First-principles data

When Hf on Al's site next to Si on Al's site in alpha-Al2O3 in R-3c (charge +1, spin 1/2, about C3 symmetry, nucleus: O with 4 Al at 1.86 to 1.98 Å, 4.95 Å from the atom with the most spin, mean of 3 alike) is calculated with DD-PBE0 on HSE06 geometries (remark: this charge is never the stable one), the isotropic hyperfine parameter a for ¹⁷O is -2.92 MHz, the uniaxial hyperfine constant b of the oxygen-17 nucleus (A∥ = a + 2b) is -0.70 MHz, the nuclear quadrupole coupling constant of ¹⁷O is 2.95 MHz and the net spin within the atom's Voronoi cell is 0.004 electrons. When the (N$_\text{O}$–H$_\text{i}$) defect complex in hafnium(IV) oxide in No. 29 (charge -1, spin 1/2, on the O site with 3 Hf at a mean 2.10 Å, about C1 symmetry, nucleus: O with 1 H at 2.00 Å and 4 Hf at 2.12 to 2.24 Å, 2.21 Å from the atom with the most spin) is calculated with DD-PBE0 on HSE06 geometries (remark: this charge is never the stable one; the electron may be partly the host's own), the isotropic hyperfine parameter a for ¹⁷O is -11.9 MHz, the uniaxial hyperfine constant b of the oxygen-17 nucleus (A∥ = a + 2b) is -5.78 MHz and the net spin within the atom's Voronoi cell is 0.085 electrons. When the (Y$_\text{Zr}$–V$_\text{O}$) defect complex in monoclinic zirconium(IV) oxide (charge 0, spin 1/2, on the O site with 3 Zr at a mean 2.09 Å, about C1 symmetry, nucleus: O with 2 Zr at 2.03 to 2.07 Å and 1 Y at 2.24 Å, 3.67 Å from the atom with the most spin) is calculated with DD-PBE0 on HSE06 geometries, the isotropic hyperfine parameter a for ¹⁷O is -6.35 MHz, the uniaxial hyperfine constant b of the oxygen-17 nucleus (A∥ = a + 2b) is -1.77 MHz, the nuclear quadrupole coupling constant of ¹⁷O is 1.28 MHz and the net spin within the atom's Voronoi cell is 0.028 electrons.